When cubic LiBaScTeO6 [F-43m] is calculated with GGA-PBE, the lowest optical-branch frequency at the BZ center (negative for an imaginary mode) is -301.7 cm-1. We ran MACE-MPA-0 (machine-learned potential) on RuCoNiGe6 [P3m1] and found that its lowest optical-branch frequency at the BZ center (negative for an imaginary mode) is 53.45 cm-1. When a sheet of Bi2S3 (+1% biaxial strain in its plane) is calculated with GGA-PBEsol, the lowest optical-branch frequency at the BZ center (negative for an imaginary mode) is 32.57 cm-1. When trigonal InGaAl2P4 [P3m1] (-1.5% (0001) biaxial strain) is calculated with GGA-PBEsol, the lowest optical-branch frequency at the BZ center (negative for an imaginary mode) is 53.31 cm-1.